Calculated properties

According to transition-state theory on HSE06-D3(BJ)//r2SCAN+rVV10, the reaction O-H* + Ru(tmm)(CO)3 → O-Ru(CO)3(tmm·H)* (Ru(tmm)(CO)3 = tricarbonyl(trimethylenemethane)ruthenium) at a full inhibitor layer of trimethoxy(propyl)silane (bound by Si(nPr)(OMe)3 + H* → SiC5H13O2* + CH4O; 2.8 per nm²), less one molecule per cell, on a-SiO2 slab with 4.1 surface OH per nm² (in-plane cell area 1.45 nm², pressure of the gas 10 Pa) (remark: not checked against measurements; an unconfirmed saddle; one patch of a glass that a learned potential made; the slab has a lower form; with estimated vibrations) has a k_B T² d ln k/dT for the reaction from the adsorbed state at 250 °C of 1.55 eV, a log10 of the first-order rate constant for reaction of the adsorbed species, in s⁻¹, at 250 °C of -2.9, a log10 of the rate constant of the reverse reaction in s⁻¹ at 250 °C of 4.0 and a log10 of the forward rate per site in s⁻¹ at 250 °C, ignoring the reverse reaction of -9.2.